DFT results

Q: What does r2SCAN+rVV10 give for initially bare Pd(111), after adsorbing 15.3 O per nm² (0.79 nm² cell) (remark: a rebuilt layer, which a real surface needn't reach; from a provisional projection; its electronic state is in doubt; r2SCAN+rVV10's magnetism here may be an artefact)?
A: The back-bond strength as mean ICOHP before modification, Pd–Pd bonds that stay intact at surface Pd bonding to 1 added O is -0.87 eV and the average back-bond ICOHP to Pd after surface modification (unbroken bonds, surface Pd with 1 added O) is -0.93 eV.